First-principles data

Within r2SCAN+rVV10, AuCaSbSr [F4̄3m] is found to have a distance to the next valence band of 1.19 eV.

Ba₂GePt₆Sn [C2/m] was studied in r2SCAN, where its field gradient Vzz (Ge) equals -7.90 ×10²¹ V/m², its field gradient's asymmetry (Ge) equals 0.10, its quadrupole coupling size (Ge) equals 37.4 MHz and its highest NQR line (Ge) equals 6.23 MHz.

Within r2SCAN, Li3SrTcN3 [R-3] is found to have a mean Bader basin volume (Li) of 3.1 Å³, a mean Bader basin volume (Sr) of 17.0 Å³, a mean Bader basin volume (Tc) of 15.1 Å³ and a mean Bader basin volume (N) of 18.3 Å³.

CaCuYZn [F4̄3m] was studied in r2SCAN, where its energy of formation equals -0.19 eV/atom.